DFT results

* bare C54-TiSi2(001), C atom (in CO; bonded to O, and to 2 Si and Ti of the surface) of reacted CoCp(CO)2 (split into C5H5Co (on Si and Ti), CO (on Ti) and CO (on Si and Ti)), coverage 0.64 per nm²: r2SCAN ΔSCF on r2SCAN+rVV10 geometries (remark: its lab check passed, but had no case like this; the thin slab distorts; the surface is metastable, as it has a lower form; other products may be lower) core-level C 1s binding energy (from the Fermi level, calibrated to one measured line) 283.80 eV
* bare TiN(100), reaction [C6H13S]* + Ru(tmm)(CO)3 → [C6H13S]Ru(tmm)(CO)2* + CO (Ru(tmm)(CO)3 = tricarbonyl(trimethylenemethane)ruthenium) at a full inhibitor layer of hexanethiol (bound by HexSH → C6H13S* + ½ H2; 5.6 per nm²), less one molecule per cell,, 1.78 nm² cell: optB88-vdW//r2SCAN+rVV10 (remark: not checked against measurements; a higher saddle may lie on the way; an unconfirmed saddle; other bonds change too) transition-state energy (relative to the separated reactants) 2.34 eV
* Fe diffusion along the Σ5 (310)[001] symmetric tilt grain boundary in fcc Cu: RPBE (remark: the same calculation in r2SCAN missed its lab check) segregation energy from its most stable site in bulk Cu (negative if bound) -0.11 eV
* zinc-blende indium monoarsenide (F-43m), tin substitutional on arsenic: r2SCAN+rVV10 Bader charge of the Sn atom (defect charge -1) -0.30 e
* rutile magnesium difluoride, silicon substitutional on fluorine, growth conditions chosen to minimise the dopant's formation energy, chemical potentials of 0 eV (Si) and -5.61 eV (F) referenced to the elements: r2SCAN with HSE06 band edges (remark: an unsure finite-size correction; not checked against measurements) formation energy with Fermi level at valence band top (charge +3) -11.44 eV, formation energy with Fermi level at valence band top (charge +2) -6.22 eV, formation energy with Fermi level at valence band top (charge -3) 32.05 eV
* amorphous HfO2 with 6.7 OH per nm², imidazole adsorbed, 1.19 nm² cell, gas at 10 Pa: transition-state theory on r2SCAN+rVV10 (remark: not checked against measurements; one patch of a glass that a learned potential made) log10 of the equilibrium fractional coverage by the intact molecule, ignoring reactions (250 °C) -0.2
* wurtzite AlN:Sc with 41.7% cation substitution and Sc columns running along the c axis, zero stress, Al28Sc20N48 supercell, homogeneous polarization switching via the layered hexagonal phase: PBEsol spontaneous polarization (half the charge switched along c) 97.4 μC/cm²
* hafnium(III) nitride (Fm-3m), under [100] uniaxial tensile stress: PBEsol true tensile stress (at 1% tensile strain) 5.94 GPa, true tensile stress (at 2.5% tensile strain) 13.4 GPa, true tensile stress (at 5% tensile strain) 22.9 GPa, true tensile stress (at 7.5% tensile strain) 29.6 GPa
* zinc-blende boron monophosphide (F-43m), molybdenum substitutional on boron, q = +1, 2 unpaired spins: HSE06 (remark: from a small supercell, whose images affect the defect strongly) distance from Mo to P (the 4 nearest P) 2.25 Å, stretching force constant between Mo and P (the 4 nearest P) 17.4 eV/Å²
* SiMe(NMe2)3 adsorbed on hydroxylated α-Al2O3(0001), with 15.3 bridging OH per nm², coverage 0.73 per nm², intact: HSE06-D3//r2SCAN+rVV10 (remark: not checked against measurements) adsorption energy (negative if bound) -0.88 eV
* amorphous SiO2 surface with an OH density of 4.1 nm⁻², reaction O-H* + Zr(NMe2)4 → O-Zr(NMe2)3* + HNMe2 (Zr(NMe2)4 = tetrakis(dimethylamido)zirconium) at a full inhibitor layer of acetic acid (bound by AcOH + OH* → C2H3O2* + H2O; 3.4 per nm²), less one molecule per cell,, lateral cell area 1.45 nm², under 10 Pa of gas: transition-state theory on HSE06-D3(BJ)//r2SCAN+rVV10 (remark: not checked against measurements; one patch of a glass that a learned potential made; the slab has a lower form; with estimated vibrations) Arrhenius activation energy of desorption of the gaseous product (250 °C) 0.61 eV, log10 of the rate constant of desorption of the gaseous product in s⁻¹ (250 °C) 11.5
* single vanadium adatom on suspended monolayer TiS2 (1T polytype) without defects: rev-vdW-DF2 on r2SCAN+rVV10 geometries (remark: the same calculation in r2SCAN+rVV10 missed its lab check) binding energy (at its deepest site, against the free atom, positive if bound) 4.99 eV, energy relative to the free atom (at the transition state for passing through) -3.67 eV
* gas-phase reaction SbCl3(NH3) → SbCl3 + NH3: PBE0-D3(BJ) Sb-N distance to the leaving ligand in the reactant 2.669 Å, total Wiberg-Mayer bond order to the leaving ligand 0.20, relaxed force constant of the bond that breaks 27 N/m, Bader charge on the leaving ligand in the reactant 0.08 e, electronic dissociation energy to unrelaxed fragments 55 kJ/mol
* 2D GeSe (monolayer, SnS prototype), at +1% biaxial strain, in a form with the cell's two metals shifted opposite ways, on the polar form's lattice: r2SCAN+rVV10 (remark: not checked against measurements) energy relative to the polar form 220.29 meV per 4-atom cell
* interstitial O2 molecule in amorphous In-Ga-Zn oxide (In:Ga:Zn = 2:1:3), at a site beside a void where it rests at charge 0 as a triplet O2 molecule, with O bonded to Zn at 2.29 Å, and O bonded to In at 2.55 Å: r²SCAN (remark: a learned potential made the glass; not checked against measurements, and a related check on crystals missed; one site in one model; includes a lasting rearrangement of the glass) transition level below conduction band (0/-2) 0.82 eV, transition level below conduction band (-1/-2) 0.84 eV
* an isolated pair of neutral Na and Zr atoms, lowest electronic state found, relative to the separate atoms: scalar-relativistic Hartree-Fock (remark: not checked against measurements) interaction energy (1.1 Å apart) 60.09 eV, interaction energy (1.2 Å apart) 41.90 eV, interaction energy (1.3 Å apart) 29.16 eV, interaction energy (1.4 Å apart) 20.21 eV, interaction energy (1.5 Å apart) 14.03 eV, interaction energy (1.6 Å apart) 9.893 eV
* AlN in the flat-layer P6_3/mmc-type hexagonal structure (planarity imposed), 8.33% of cation sites occupied by Gd, lattice-matched in plane to wurtzite (0001), biaxially strained by +1%, one SQS supercell (Al44Gd4N48): r2SCAN+rVV10 (remark: not checked against measurements) energy relative to the wurtzite film 354.1 meV per formula unit
* tetragonal (P42/nmc) Hf0.5Zr0.5O2 with Si on 6.25% of the cation sites, clamped to the polar phase's (001) plane at -2% biaxial strain, in its own lowest orientation, one quasi-random Hf15Zr15Si2O64 cell: r2SCAN+rVV10 (remark: the tetragonal cell is distorted, and is tetragonal only on average) mean Born effective charge of Si 3.92 e, mean Born effective charge of Hf 5.20 e, mean Born effective charge of Zr 5.28 e, mean Born effective charge of O -2.58 e
* amorphous InGaZnO4 cooled from the melt at 270 K/ps, Zn atom (bonded to 4 O at 1.86 to 2.34 Å), quenched, defect-free, sample ID 8: HSE06 on r2SCAN geometries (remark: such values missed their lab check; a learned potential made the glass) quadrupole coupling C_Q of ⁶⁷Zn 43.7 MHz
* gaseous TaI3, name: tantalum triiodide: CCSD(T)//ωB97X-D3(BJ) (remark: not checked against measurements; probably a little low, as the bonds to iodine come out too short) anion vertical detachment energy 1.98 eV
* Pt (Fm-3m), in tension along [110], other stresses relaxed: r²SCAN (remark: a lower, probably false magnetic state was set aside) transverse strain (perpendicular to the load and to [001], at 1% tensile strain) -0.3 %, transverse strain (perpendicular to the load and to [001], at 1.75% tensile strain) -0.5 %, transverse strain (perpendicular to the load and to [001], at 2.1% tensile strain) -0.6 %, transverse strain (perpendicular to the load and to [001], at 2.5% tensile strain) -0.7 %, transverse strain (perpendicular to the load and to [001], at 3% tensile strain) -0.8 %, transverse strain (perpendicular to the load and to [001], at 3.8% tensile strain) -1.0 %
* SiMe2Cl2 adsorbed on a free monolayer of MoS2, intact molecule, surface coverage 0.72 nm^-2: r2SCAN+rVV10 (remark: not checked against measurements) adsorption energy (negative if bound) -0.38 eV
* an isolated pair of neutral Zn and Pd atoms, lowest electronic state found: scalar-relativistic r2SCAN energy of the next electron configuration found above the lowest (1 Å apart) 0.20 eV, energy of the next electron configuration found above the lowest (1.1 Å apart) 0.52 eV, energy of the next electron configuration found above the lowest (1.2 Å apart) 0.57 eV, energy of the next electron configuration found above the lowest (1.3 Å apart) 0.93 eV
* pair of neutral Ar and Zr atoms in vacuum, lowest electronic state found, unrestricted calculation: scalar-relativistic Hartree-Fock (remark: unlike r2SCAN's) net number of unpaired spins (0.4 Å apart) 2, net number of unpaired spins (0.45 Å apart) 2, net number of unpaired spins (0.5 Å apart) 2, net number of unpaired spins (0.9 Å apart) 4, net number of unpaired spins (1 Å apart) 4, net number of unpaired spins (1.1 Å apart) 6
* the reaction Ru(CH2CHCHCH)(PhEt)* → Ru(PhEt)* + CH2CHCHCH* on Ru(10-11), PhEt: ethylbenzene: RPBE//rev-vdW-DF2 (remark: this method puts whole depositions too far uphill) reaction energy (each species adsorbed separately) -0.88 eV
* dissociative electron ionisation of an isolated CFBr2I molecule giving neutral CFBrI, Br⁺ and 2 outgoing electrons: r2SCAN-D4//ωB97X-D3(BJ) thermochemical threshold energy at 0 K 14.15 eV
* SrF2(111), ligand transfer F* + Si(CH3)4 → CH3* + SiF(CH3)3, which hands CH3 to a top Sr atom (originally bonded to 7 F), 1.29 nm² cell: r2SCAN+rVV10 (remark: this method missed its lab check on barriers) activation barrier (from the adsorbed state) 2.51 eV, transition-state energy (relative to the separated reactants) 2.14 eV, reverse barrier (from the adsorbed products) 1.18 eV, overall barrier (largest rise from any state to a later one, desorption included) 2.51 eV
* electron-induced cleavage of a free IrO2(OH)2 molecule into neutral IrO2(OH), the OH⁺ fragment ion and 2 outgoing electrons: PBE0-D3(BJ)//ωB97X-D3(BJ) (remark: not checked against measurements) thermochemical threshold energy at 0 K 14.68 eV
* Co (P63/mmc), free-standing 0.61 nm diameter [2-1-10] nanowire, 7 atoms per repeat: PBEsol (remark: a lower magnetic state may have been missed) largest atomic magnetic moment 1.85 μB, lowest atomic magnetic moment (negative if opposed to the largest) 1.64 μB, net sum of the atomic magnetic moments (per 7-atom cell) 12.33 μB
* hydrogenated amorphous SiCN with 39 atomic percent hydrogen (simulated as Si36N22C28H54), reaction Si-H + H2S → Si-SH + H2 of one molecule with one Si-H bond, at one Si–H bond of length 1.49 Å chosen for a low saddle-point energy, with nearest neighbours 1 H, 2 N and 1 C for the attacked atom and 1 Si for the leaving atom: r2SCAN+rVV10 (remark: not checked against measurements; the glass is a bond-switching model) energy of the molecule beside the bond before it reacts (relative to the free gas and the empty glass) -0.49 eV
* gas-phase reaction Sn(SiH3)Cl3 → SnCl3 + SiH3: PBE0-D3(BJ) bond dissociation enthalpy at 298 K 259.9 kJ/mol, reaction entropy at 298 K and 1 bar 162 J/(mol K)
* dissociation of surface-bound cyclo[CH(SiI2)CHCHCHCH] into cyclo[CH(SiI)CHCHCHCH]* and I* on Mo3Si(110) terminated by Si: harmonic transition-state theory on optB88-vdW//rev-vdW-DF2 (remark: the same calculation in rev-vdW-DF2 missed its lab check on barriers) log10 of the forward rate constant in s⁻¹ (200 °C) 9.3, log10 of the forward rate constant in s⁻¹ (300 °C) 9.9, log10 of the forward rate constant in s⁻¹ (400 °C) 10.3, log10 of the backward rate constant in s⁻¹ (300 °C, per site at unit coverages) 11.5